Computed values

The reaction O-H* + WF6 → O-WF5* + HF (first ligand exchange) on dried amorphous SiO2, with strained, exposed Si and 1.4 free OH per nm² (computational cell spanning 1.45 nm^2) was studied in r2SCAN+rVV10 (remark: one patch of a glass that a learned potential made), where its d_W–O (newly formed bond, final state) equals 1.84 Å.